Within G0W0 from r2SCAN, Ba<sub>3</sub>(PSe<sub>4</sub>)(PO<sub>4</sub>) in P-1 is found to have an offset of the lowest direct bandgap above the fundamental bandgap in one-shot GW before excitonic corrections of 0.00 eV.

Within G0W0 from r2SCAN, Ca<sub>4</sub>ZnO<sub>5</sub> in I4 is found to have an offset of the lowest direct bandgap above the fundamental bandgap in one-shot GW before excitonic corrections of 0.08 eV.

Within G0W0 from r2SCAN, RbNdS<sub>2</sub> in R-3m (remark: 4f levels left out) is found to have an offset of the lowest direct bandgap above the fundamental bandgap in one-shot GW before excitonic corrections of 0.51 eV.

Within G0W0 from r2SCAN, KLaTiO4 in P4/nmm is found to have an offset of the lowest direct bandgap above the fundamental bandgap in one-shot GW before excitonic corrections of 0.13 eV.

BiTaO4 in Pnna was studied in G0W0 from r2SCAN, where its offset of the lowest direct bandgap above the fundamental bandgap in one-shot GW before excitonic corrections equals 0.04 eV.

Within G0W0 from r2SCAN, Ba3SiO5 in I4/mcm is found to have an offset of the lowest direct bandgap above the fundamental bandgap in one-shot GW before excitonic corrections of 0.03 eV.

Mg<sub>2</sub>Ge<sub>3</sub>O<sub>8</sub> in P6<sub>3</sub>mc was studied in G0W0 from r2SCAN, where its offset of the lowest direct bandgap above the fundamental bandgap in one-shot GW before excitonic corrections equals 0.04 eV.

NaLuO<sub>2</sub> in R-3m was studied in G0W0 from r2SCAN, where its offset of the lowest direct bandgap above the fundamental bandgap in one-shot GW before excitonic corrections equals 0.00 eV.